First-principles data

crystal  symmetry  theory  remark  formation energy per atom [eV per atom]  measured
AlB4N5  I-4  HSE06 hybrid DFT  -  -1.20  -
orthorhombic Ga5N2P2As  C222_1  WC  doubtful: it includes the strain energy of another functional's geometry  -0.23  -
tetragonal Ca2MgAg4In3  P-4m2  HSE06 hybrid DFT  -  -0.24  -
monoclinic MgZnHg4Se6  Cm  WC  doubtful: it includes the strain energy of another functional's geometry  -0.48  -
tetragonal Sr2Zn3Ga4Sn  P-4m2  DFT (PBEsol)  -  -0.37  -
Ga6AlN3As4  Imm2  vdW-DF2  -  -0.13  -
hexagonal Ti3Ru2Tl3  P-62m  r2SCAN meta-GGA  -  -0.15  -
trigonal ScInCr2O8  P-3m1  optB88-vdW  -  -2.43  -
monoclinic Pt16BiSb  C2/m  r2SCAN meta-GGA  -  -0.04  -
monoclinic titanium tritelluride  P2_1/m  HSE06+D3(BJ)  doubtful: it includes the strain energy of another functional's geometry  -0.59  -
LuV2  P6/mmm  MS-PBEl  -  0.42  -
CrAg5  C2/m  r2SCAN meta-GGA  -  0.11  -
tetragonal Sc2Ni9Ga  P4/mmm  DFT-LDA  doubtful: it includes the strain energy of another functional's geometry  -0.40  -
orthorhombic Ag2MnGaSe4  Ama2  SevenNet-0 (machine-learned potential)  -  -0.35  -
tetragonal tungsten dioxide  I4_1/amd  r2SCAN meta-GGA  -  -1.88  WO2 (P21/c): formation enthalpy = -590 kJ/mol (298 K)
rhombohedral antimony telluride  R-3c  r2SCAN meta-GGA  -  -0.02  Sb2Te3 (R-3m): formation enthalpy = -14 kcal/mol (reduced to 298 K from high-temperature data, EMF)
monoclinic Ti4Si2SnPb  P2/m  HSE06 hybrid DFT  -  -0.28  -
rhombohedral IrCo2PtAl4  R-3m  DFT-LDA  -  -0.80  -
Sc3PS2  C2/c  MACE-MPA-0 (machine-learned potential)  -  -1.80  -
monoclinic CrSbS2  C2/m  r2SCAN+rVV10  doubtful: it includes the strain energy of another functional's geometry  -0.75  -
tetragonal PbB2Te4  I422  RPA@r2SCAN  doubtful: it includes the strain energy of another functional's geometry  0.05  -
tetragonal UAuSb2  P4/nmm  PET-OMat-S (machine-learned potential)  not the ground state  -0.28  -
RaBi2O6  P-31m  MS-PBEl  -  -1.28  -
orthorhombic La2Hg6SiGe  Amm2  DFT (PBEsol)  -  -0.37  -
trigonal AlB2N2As  P3m1  RPA@r2SCAN  -  -0.44  -
orthorhombic SrLi2Pt  Cmcm  HSE06 hybrid DFT  -  -0.50  -
orthorhombic Ca2Co3Ge2  Pmma  DFT (PBE)  -  -0.31  -
monoclinic AlIr2Cu21  P2/m  PET-OMat-S (machine-learned potential)  -  -0.02  -
tetragonal Ti5CoSi2  P-4m2  DFT (PBEsol)  -  -0.54  -
monoclinic Pd2F5  C2/c  BEEF-vdW  doubtful: it includes the strain energy of another functional's geometry  -1.24  -
YC  P63/mmc  optB88-vdW  -  0.09  -
Sn6SSe4Te  P3m1  r2SCAN meta-GGA  -  -0.38  -